Computed values

* SrIr2Si2 (I4/mmm): r2SCAN bulk modulus 115 GPa
* Ga2BaSe4 (Cccm): r2SCAN bulk modulus 30 GPa
* NaCl-type protactinium mononitride: r2SCAN bulk modulus 234 GPa
* V3PN (Cmcm): r2SCAN bulk modulus 248 GPa
* In2TeS (R3m): r²SCAN+rVV10 bulk modulus 23 GPa
* Be5Fe (F-43m), no spin: r2SCAN bulk modulus 155 GPa
* BaMg4Si3 (P4/mmm): r2SCAN bulk modulus 55 GPa
* NiGdBC (P4/nmm): r2SCAN bulk modulus 162 GPa